Simulation summary

Task: estimate the HSE06 result for Au3Cu5Co2Fe2 [Cm] (-0.5% biaxial strain parallel to (001)).
Answer: calculated energy band gap 0.0 eV

Q: What does PBE+U give for CoSb2MnO6 [C2/c]?
A: The ΔHf is -1.6 eV atom⁻¹.

Task: estimate the r²SCAN result for Sn4LiNaCl10 [I422] (under 2 GPa pressure).
Answer: cell parameter a 7.652 angstrom, c-axis length 13.13 angstrom, ρ 3.712 g/cm3, average nearest-neighbor distance ⟨dNN⟩ 2.684 angstrom, shortest Li–X distance (X in the first shell) 2.976 angstrom and maximum distance from Li to its first-shell neighbors 2.976 angstrom

Task: estimate the HSE06 result for BiInSe2 [R3m] (uniaxially strained by +1% along [1-100]).
Answer: calculated lowest direct band-gap energy E_dir 0.609 eV and mh* (harmonic average over directions) 0.250 m_0

Q: What does HSE06+D3 give for C2ZnN2S2 [C2/m] (under 0.5 GPa pressure)?
A: The volume is 17 Å3/atom.

Q: What does r²SCAN give for Hf2Ag4Se5S [Pm]?
A: The calculated energy band gap is 1.0 eV.

Q: What does PET-OMat-S (machine-learned potential) give for Al5PtCu4 [P4/mmm]?
A: The volume is 14 Å3/atom.

Task: estimate the PBEsol+DMFT result for Au4Ni3 [I4/mmm].
Answer: largest paramagnetic-state d-shell local moment at long times 0.373 μB, largest unscreened (instantaneous) d-shell local moment 1.022 μB and quasi-particle mass in units of the bare band mass 2.436

Q: What does PBEsol give for In2ZnY [P4/nmm]?
A: The ΔHf is -0.4 eV atom⁻¹.

Q: What does rSCAN give for AuRb2Br7 [I4/mmm]?
A: The calculated lowest direct band-gap energy E_dir is 1.507 eV.

Task: estimate the rev-vdW-DF2 result for W4S3Se5 [Pm] (+1.6% biaxial strain in the (001) plane) (remark: doubtful).
Answer: CBM effective mass 0.48 m_0

Task: estimate the PET-OMat-S (machine-learned potential) result for Nb2LiNaTe4 [P-3m1].
Answer: ΔHf -0.7 eV atom⁻¹